First-principles data

| Crystal | Case | Theory | Remark | Shift of the onset of the O K-edge absorption (relative to the same atom without the defect) [eV] | Shift of the centroid of the O K-edge absorption (relative to the same atom without the defect) [eV] |
|---|---|---|---|---|---|
| amorphous In-Zn oxide (In:Zn = 1:1) | O atom (neighbours Zn at 1.98 Å (which has 4 O), Zn at 2.00 Å (4 O), Zn at 2.06 Å (4 O), In at 2.17 Å (5 O); 2.73 Å from the defect) at an O vacancy (charge 0; the missing O was bonded to 3 In; nearest metals In at 1.8 Å, In at 1.9 Å, In at 2.7 Å, Zn at 3.0 Å and Zn at 3.3 Å) | r²SCAN with a full core hole | such values missed their lab check; a learned potential made the glass | -0.21 | -0.09 |
| amorphous In-Ga-Zn oxide (In:Ga:Zn = 2:1:2) | O atom (of a hydroxyl; neighbours Zn at 1.94 Å (which has 4 O), In at 2.06 Å (5 O); H at 0.979 Å; 0.98 Å from the defect) at interstitial H (charge +1; as a hydroxyl; nearest metals Zn at 2.5 Å, Zn at 2.5 Å, Zn at 2.5 Å, In at 2.6 Å and In at 2.7 Å) | r²SCAN with half a core hole | such values missed their lab check; a learned potential made the glass; the structure isn't a minimum in HSE06 | 1.36 | 1.49 |
| In-Ga-Zn oxide (amorphous, 3:1:2 metal atomic ratio) | O atom (neighbours Zn at 1.94 Å (which has 3 O), Zn at 1.97 Å (4 O), Zn at 1.99 Å (4 O), Zn at 2.00 Å (4 O); 3.18 Å from the defect) at an O vacancy (charge 0; the missing O was bonded to 1 In, 1 Ga and 2 Zn; nearest metals Ga at 1.8 Å, Zn at 1.9 Å, Zn at 2.4 Å, In at 2.5 Å and In at 3.4 Å) | LAK with a full core hole on r²SCAN geometries | such values missed their lab check; a learned potential made the glass | -0.52 | 0.05 |
| In-Ga-Zn oxide (amorphous, 1:2:1 metal atomic ratio) | O atom (neighbours Ga at 1.88 Å (which has 4 O), Ga at 1.94 Å (4 O), In at 2.16 Å (5 O), Zn at 2.29 Å (4 O); 2.33 Å from the defect) at an O vacancy (charge +2; the missing O was bonded to 2 Ga and 1 Zn; nearest metals Zn at 2.2 Å, Ga at 2.3 Å, Ga at 2.3 Å, Ga at 3.0 Å and Ga at 3.2 Å) | r²SCAN with a full core hole | such values missed their lab check; a learned potential made the glass | -0.07 | -0.46 |
| In-Ga-Zn oxide (amorphous, 1:1:4 metal atomic ratio) | O atom (neighbours Ga at 1.85 Å (which has 4 O), Zn at 1.99 Å (4 O), Zn at 2.06 Å (4 O), Zn at 2.40 Å (4 O); 2.82 Å from the defect) at an O vacancy (charge 0; the missing O was bonded to 2 Ga and 1 Zn; nearest metals Ga at 1.4 Å, Ga at 1.6 Å, Zn at 1.7 Å, Ga at 3.1 Å and Ga at 3.5 Å) | r²SCAN with half a core hole | such values missed their lab check; a learned potential made the glass | -0.27 | -0.19 |
| amorphous In-Ga-Zn oxide (In:Ga:Zn = 1:3:6) | O atom (neighbours Zn at 1.90 Å (which has 4 O), Zn at 1.91 Å (4 O), In at 2.00 Å (4 O); 3.73 Å from the defect) at an O vacancy (charge +2; the missing O was bonded to 1 Ga and 2 Zn; nearest metals Ga at 1.8 Å, Zn at 2.6 Å, Zn at 3.0 Å, Zn at 3.3 Å and Zn at 3.5 Å) | r²SCAN with half a core hole | such values missed their lab check; a learned potential made the glass; includes a lasting rearrangement of the glass | -0.93 | 0.27 |
| non-crystalline In2O3 | O atom (of a hydroxyl; neighbours In at 2.14 Å (which has 5 O), In at 2.25 Å (6 O); H at 0.989 Å; 0.99 Å from the defect) at interstitial H (charge +1; as a hydroxyl; nearest metals In at 2.7 Å, In at 2.7 Å, In at 2.8 Å, In at 3.1 Å and In at 3.3 Å) | r²SCAN with a full core hole | such values missed their lab check; a learned potential made the glass; includes a lasting rearrangement of the glass | 1.82 | 1.23 |
| non-crystalline InGaZnO4 | O atom (of a hydroxyl; neighbours Ga at 1.90 Å (which has 4 O), In at 2.29 Å (5 O); H at 0.985 Å; 0.98 Å from the defect) at interstitial H (charge +1; as a hydroxyl; nearest metals Ga at 2.4 Å, Zn at 2.5 Å, In at 2.7 Å, Ga at 2.8 Å and In at 3.1 Å) | r²SCAN with a full core hole | such values missed their lab check; a learned potential made the glass | 1.88 | 0.89 |
| In-Ga-Zn oxide (amorphous, 10:1:1 metal atomic ratio) | O atom (neighbours In at 2.09 Å (which has 5 O), In at 2.15 Å (5 O), In at 2.31 Å (5 O), In at 2.51 Å (5 O); 2.47 Å from the defect) at an O vacancy (charge +2; the missing O was bonded to 4 In; nearest metals In at 2.2 Å, In at 2.5 Å, In at 2.6 Å, In at 2.6 Å and In at 3.7 Å) | r²SCAN with half a core hole | such values missed their lab check; a learned potential made the glass | -0.36 | -0.34 |
| amorphous indium gallium oxide with an atomic In:Ga ratio of 3:1 | O atom (neighbours In at 2.08 Å (which has 4 O), In at 2.09 Å (5 O), In at 2.63 Å (6 O); 3.28 Å from the defect) at an O vacancy (charge 0; the missing O was bonded to 3 In and 1 Ga; nearest metals In at 1.9 Å, In at 2.2 Å, In at 2.5 Å, Ga at 3.1 Å and Ga at 3.5 Å) | r²SCAN with half a core hole | such values missed their lab check; a learned potential made the glass; it may ionize in a larger cell; includes a lasting rearrangement of the glass | -1.16 | -0.07 |
| amorphous In-Ga-Zn oxide (In:Ga:Zn = 3:1:1) | O atom (neighbours Ga at 1.88 Å (which has 4 O), Zn at 2.04 Å (3 O), In at 2.12 Å (5 O), Zn at 2.15 Å (5 O); 2.56 Å from the defect) at an O vacancy (charge 0; the missing O was bonded to 2 In and 2 Zn; nearest metals In at 1.8 Å, Zn at 2.0 Å, Zn at 2.1 Å, In at 2.4 Å and Zn at 3.2 Å) | r²SCAN with a full core hole | such values missed their lab check; a learned potential made the glass | -0.79 | -0.18 |
| amorphous In-Ga-Zn oxide (In:Ga:Zn = 5:1:6) | O atom (neighbours Zn at 1.95 Å (which has 4 O), Zn at 2.03 Å (4 O), Zn at 2.10 Å (4 O), In at 2.12 Å (4 O); 2.12 Å from the defect) at an O vacancy (charge +2; the missing O was bonded to 2 In and 2 Zn; nearest metals Zn at 2.0 Å, Zn at 2.4 Å, In at 2.4 Å, In at 2.7 Å and Zn at 3.0 Å) | r²SCAN with half a core hole | such values missed their lab check; a learned potential made the glass | -0.19 | -0.13 |
| In-Ga-Zn oxide (amorphous, 1:1:2 metal atomic ratio) | O atom (of a hydroxyl; neighbours Ga at 1.87 Å (which has 4 O), Zn at 1.93 Å (4 O); H at 1.012 Å; 1.01 Å from the defect) at interstitial H (charge +1; as a hydroxyl; nearest metals Zn at 2.3 Å, Ga at 2.4 Å, Ga at 2.7 Å, Zn at 2.9 Å and Zn at 3.1 Å) | LAK with a full core hole on r²SCAN geometries | such values missed their lab check; a learned potential made the glass; includes a lasting rearrangement of the glass | 1.72 | 1.22 |
| amorphous indium gallium oxide with an atomic In:Ga ratio of 1:1 | O atom (of a hydroxyl; neighbours Ga at 2.04 Å (which has 5 O), In at 2.09 Å (6 O); H at 0.982 Å; 0.98 Å from the defect) at interstitial H (charge +1; as a hydroxyl; nearest metals In at 2.7 Å, Ga at 2.7 Å, In at 2.7 Å, Ga at 2.8 Å and In at 2.9 Å) | r²SCAN with a full core hole | such values missed their lab check; a learned potential made the glass; includes a lasting rearrangement of the glass | 1.13 | 0.97 |
| In-Ga-Zn oxide (amorphous, 5:1:3 metal atomic ratio) | O atom (neighbours In at 2.04 Å (which has 5 O), In at 2.04 Å (5 O), In at 2.13 Å (6 O); 2.35 Å from the defect) at an O vacancy (charge +2; the missing O was bonded to 3 In and 1 Zn; nearest metals In at 2.3 Å, In at 2.7 Å, Zn at 2.7 Å, In at 2.8 Å and In at 3.4 Å) | LAK with a full core hole on r²SCAN geometries | such values missed their lab check; a learned potential made the glass; includes a lasting rearrangement of the glass | -0.44 | 0.30 |
| amorphous In-Zn oxide (In:Zn = 1:3) | O atom (neighbours Zn at 1.85 Å (which has 4 O), Zn at 1.86 Å (4 O), In at 2.02 Å (6 O); 3.45 Å from the defect) at an O vacancy (charge +2; the missing O was bonded to 4 Zn; nearest metals Zn at 2.4 Å, Zn at 2.5 Å, Zn at 2.6 Å, Zn at 2.6 Å and Zn at 3.3 Å) | LAK with a full core hole on r²SCAN geometries | such values missed their lab check; a learned potential made the glass; includes a lasting rearrangement of the glass | -0.64 | 0.07 |
| amorphous Ga2O3 | O atom (of a hydroxyl; neighbours Ga at 1.95 Å (which has 5 O), Ga at 1.96 Å (5 O); H at 0.975 Å; 0.98 Å from the defect) at interstitial H (charge +1; as a hydroxyl; nearest metals Ga at 2.3 Å, Ga at 2.4 Å, Ga at 2.5 Å, Ga at 2.7 Å and Ga at 3.1 Å) | LAK with a full core hole on r²SCAN geometries | such values missed their lab check; a learned potential made the glass | 1.61 | 1.28 |
| In-Ga-Zn oxide (amorphous, 1:3:2 metal atomic ratio) | O atom (neighbours Ga at 1.90 Å (which has 4 O), Ga at 2.04 Å (5 O), Zn at 2.05 Å (4 O); 2.38 Å from the defect) at an O vacancy (charge +2; the missing O was bonded to 2 In, 1 Ga and 1 Zn; nearest metals In at 2.1 Å, Ga at 2.2 Å, Zn at 2.5 Å, Zn at 3.6 Å and In at 3.6 Å) | r²SCAN with half a core hole | such values missed their lab check; a learned potential made the glass | -0.32 | -0.78 |
| amorphous In-Ga-Zn oxide (In:Ga:Zn = 2:1:1) | O atom (neighbours Ga at 1.82 Å (which has 4 O), Zn at 1.88 Å (4 O), Zn at 2.01 Å (4 O), Ga at 2.22 Å (5 O); 3.53 Å from the defect) at an O vacancy (charge +2; the missing O was bonded to 2 In and 2 Zn; nearest metals Zn at 1.8 Å, Zn at 2.1 Å, In at 2.3 Å, In at 2.7 Å and Ga at 3.3 Å) | r²SCAN with half a core hole | such values missed their lab check; a learned potential made the glass; includes a lasting rearrangement of the glass | 0.13 | 0.62 |